Crystal & Space group & System & Functional & Remark & Result \\
\hline
rhombohedral PbSnTe2(10-14) surface & R3m, No. 160 & top layer Te, then Pb, from the bulk band edges & r2SCAN+rVV10 & - & ionization energy 4.03 eV \\
zinc-blende BAs & - & migration of the magnesium interstitial, +2 charge state & HSE06 & this method missed its lab check & migration barrier (in all three dimensions) 2.14 eV \\
zinc-blende GaAs & - & lithium in an interstitial position (Li_i), in the growth that favours it most & r2SCAN with HSE06 band edges & - & formation energy with Fermi level in mid gap 0.53 eV \\
MgNbRu2 & P4/mmm & (100) surface, ending in 2 Ru over MgNb & r²SCAN & - & work function 4.04 eV \\